G0W0@ωB97X-D3(BJ)//ωB97X-D3(BJ) predicts that gaseous Mn(OH)2 (name: dihydroxomanganese) (remark: not checked against measurements) has an IE of occupied level 13, numbered from the top with degenerate levels merged of 16.9 eV and an IE of occupied level 14, numbered from the top with degenerate levels merged of 29.7 eV.
r2SCAN + transition-state theory with a kT/h prefactor gives a Si dangling bond (backed by two Si and one O) near the interface of HfSiO4 on Si(001) (0.7 Å into the Si from interface 1, the upper (001) face of Si against HfSiO4, total charge +1, reaction: Si-H → bare Si + H in a nearby bond) (remark: one path at one site in one model; the same calculation in HSE06 missed its lab check) a common logarithm of the zero-point-corrected back-reaction rate in s⁻¹ at 125 °C of 3.6 and a common logarithm of the zero-point-corrected back-reaction rate in s⁻¹ at 400 °C of 7.6.